Calculated properties

At the r2SCAN+SOC level, tetragonal scheelite bismuth vanadium tetraoxide (biaxial ε∥ = -0.8%, (001) plane) shows a theoretical bandgap energy of 2.28 eV.
At the HSE06+D3(BJ) level, C6H16Cu2N2O12 in P-1 (P = 1.5 GPa) shows a theoretical bandgap energy of 0.71 eV.
At the GW (G0W0@PBEsol) level, Ga5H9 in I4mm (P = 2 GPa) shows a theoretical bandgap energy of 3.33 eV.
At the DD-RSH-CAM level, ordered Ga0.25Al0.75P0.5As0.5 in Cmm2 shows a theoretical bandgap energy of 1.96 eV.
At the DFT-HSE06 level, HfNb6C2N5 in Imm2 shows a theoretical bandgap energy of 0.00 eV.
At the DFT-HSE06 level, BeCdHgSe3 in P3m1 shows a theoretical bandgap energy of 1.22 eV.
At the DFT-HSE06 level, PbSrTi2O6 in P4/mmm (at 4 GPa) shows a theoretical bandgap energy of 3.22 eV. When Pb0.5Sr0.5TiO3 (alloy) is measured, the optical gap is 3.55 eV (film).
According to HSE06@PBE, hydrogen bromide phase III has a theoretical bandgap energy of 5.87 eV.
According to M06-2X, Tl2NbO3F in I4mm (-1.5% strain along [100], no Poisson relaxation) has a theoretical bandgap energy of 5.84 eV.
According to DD-r2SCANH, YGaI2Cl2 in P-1 (biaxial ε∥ = -1%, (001) plane) has a theoretical bandgap energy of 3.33 eV.
According to PBEsol+SOC, ScTiPd6 in P4/mmm (biaxial ε∥ = +2%, (001) plane) has a theoretical bandgap energy of 0.00 eV.
According to DFT-HSE06, Mg3MoN3 in Cmcm (biaxial ε∥ = +1.6%, (001) plane) has a theoretical bandgap energy of 0.00 eV.